Simulation summary

formula & case & theory & remark & min. E$_{seg}$, E(most stable segregation site) − E(most stable site in bulk Rh) [eV] \\
\hline
B-decorated Σ7(321)/[$\bar{1}$11] STGB in fcc-Rh & solute concentration per unit boundary area: 1.23 nm⁻² & RPBE & the same calculation in r2SCAN missed its lab check & -0.93 \\